Computed values

- PdSc<sub>6</sub>Si<sub>2</sub> [P-62m], (10-10) facet, 12.6 Å slab: DFT-HSE06 (remark: doubtful: it includes the strain energy of another functional's geometry) E<sub>surf</sub> 1.2 J/m2
- PtGdSi [I4<sub>1</sub>md], (110) facet, 5.8 Å slab: DFT-HSE06 (remark: doubtful: it includes the strain energy of another functional's geometry) E<sub>surf</sub> 1.4 J/m2
- Na2AgCl3 [Immm], (100) surface, 7.9 Å film: mBEEF (remark: doubtful: it includes the strain energy of another functional's geometry) E<sub>surf</sub> 0.3 J/m2
- CsRbPb2Bi2 [Imm2], (010) surface, 14.0 Å film: DFT-PBEsol E<sub>surf</sub> 0.2 J/m2
- TiTa2W4 [C2/m], (001) surface, 14.2 Å film: PET-MAD-S 1.6 (machine-learned potential) E<sub>surf</sub> 3.8 J/m2
- SnZnO<sub>3</sub> [Pnc2], (010) facet, 11.7 Å slab: DFT-HSE06 E<sub>surf</sub> 1.2 J/m2
- IrSc<sub>2</sub>O<sub>6</sub> [P4<sub>2</sub>/mnm], (001) facet, 18.7 Å slab: HSEsol+SOC (remark: doubtful: it includes the strain energy of another functional's geometry) E<sub>surf</sub> 1.6 J/m2
- Nb2WMo3 [Cmmm], (010) surface, 20.2 Å film: DFT-r2SCAN E<sub>surf</sub> 3.0 J/m2
- CuPdLa<sub>2</sub>Ge<sub>2</sub> [P-6m2], (11-20) facet, 4.3 Å slab: PET-OMat-S (machine-learned potential) E<sub>surf</sub> 1.1 J/m2
- UCoGe [Pnma], (010) surface, 6.5 Å film: BEEF-vdW (remark: doubtful: it includes the strain energy of another functional's geometry) E<sub>surf</sub> 1.5 J/m2
- Zn<sub>2</sub>HgS<sub>2</sub>Se [P3m1], (11-20) facet, 6.0 Å slab: DFT (LDA) (remark: doubtful: it includes the strain energy of another functional's geometry) E<sub>surf</sub> 0.6 J/m2
- ordered GeS<sub>0.5</sub>Te<sub>0.5</sub> [P2<sub>1</sub>/m], (100) facet, 11.5 Å slab: LAK (remark: doubtful: it includes the strain energy of another functional's geometry) E<sub>surf</sub> 0.0 J/m2
- SnTiZr [P4/nmm], (001) facet, 7.7 Å slab: HSE12 (remark: doubtful: it includes the strain energy of another functional's geometry) E<sub>surf</sub> 1.2 J/m2
- Ni<sub>3</sub>Ti<sub>2</sub>Si<sub>4</sub> [P-3m1], (11-20) facet, 5.7 Å slab: PET-OMat-S (machine-learned potential) E<sub>surf</sub> 1.6 J/m2
- AgNaN<sub>2</sub>O<sub>4</sub> [Fdd2], (010) facet, 8.3 Å slab: DFT-PBEsol E<sub>surf</sub> 0.2 J/m2
- TaW4Ir5 [P4/mmm], (110) surface, 5.9 Å film: DFT-HSE06 (remark: doubtful: it includes the strain energy of another functional's geometry) E<sub>surf</sub> 3.8 J/m2
- Y<sub>6</sub>AsSb<sub>5</sub> [C2/m], (010) facet, 19.3 Å slab: DFT-r2SCAN E<sub>surf</sub> 1.1 J/m2
- Ni<sub>6</sub>MgGe<sub>6</sub> [P6/mmm], (10-11) facet, 11.4 Å slab: HISS (remark: doubtful: it includes the strain energy of another functional's geometry) E<sub>surf</sub> 1.2 J/m2
- B1 USb, (001) facet, 12.2 Å slab: DFT-PBEsol E<sub>surf</sub> 0.8 J/m2
- TiPSe [Immm], (001) facet, 12.0 Å slab: DFT-r2SCAN E<sub>surf</sub> 1.4 J/m2
- SnCuScSe<sub>2</sub>Te [Cmcm], (110) facet, 11.3 Å slab: PET-OMat-S (machine-learned potential) E<sub>surf</sub> 0.3 J/m2
- WCr [P4/nmm], (001) surface, 18.0 Å film: DFT (LDA) (remark: doubtful: it includes the strain energy of another functional's geometry) E<sub>surf</sub> 4.2 J/m2
- RuGdSi [P4/nmm], (100) facet, 10.4 Å slab: DFT-r2SCAN (remark: doubtful: it includes the strain energy of another functional's geometry) E<sub>surf</sub> 1.7 J/m2
- ZnIn4P4S [R3m], (11-20) surface, 6.2 Å film: WC (remark: doubtful: it includes the strain energy of another functional's geometry) E<sub>surf</sub> 0.7 J/m2
- SnSr<sub>2</sub>S<sub>3</sub> [C2/c], (110) facet, 10.8 Å slab: DFT-HSE06 (remark: doubtful: it includes the strain energy of another functional's geometry) E<sub>surf</sub> 0.6 J/m2
- AgYS<sub>2</sub> [C2/m], (001) facet, 12.2 Å slab: DFT (LDA) (remark: doubtful: it includes the strain energy of another functional's geometry) E<sub>surf</sub> 1.1 J/m2
- ordered PbS<sub>0.25</sub>Te<sub>0.75</sub> [C2/m], (100) facet, 21.8 Å slab: WC (remark: doubtful: it includes the strain energy of another functional's geometry) E<sub>surf</sub> 0.5 J/m2
- Rh<sub>2</sub>YAs<sub>2</sub> [P4/nmm], (100) facet, 4.2 Å slab: MS1 (remark: doubtful: it includes the strain energy of another functional's geometry) E<sub>surf</sub> 1.1 J/m2
- Yb<sub>2</sub>OS<sub>2</sub> [P2<sub>1</sub>/c], (010) facet, 6.7 Å slab: DFT-HSE06 (remark: doubtful: it includes the strain energy of another functional's geometry) E<sub>surf</sub> 1.1 J/m2
- YFeB [P4/nmm], (101) surface, 12.7 Å film: MACE-MPA-0 (machine-learned potential) E<sub>surf</sub> 1.5 J/m2
- CoRuLaB<sub>2</sub> [I-4m2], (100) facet, 11.3 Å slab: MACE-MPA-0 (machine-learned potential) E<sub>surf</sub> 1.8 J/m2
- La<sub>2</sub>CaTe<sub>3</sub> [P-3m1], (10-10) facet, 11.7 Å slab: DFT-PBEsol E<sub>surf</sub> 1.0 J/m2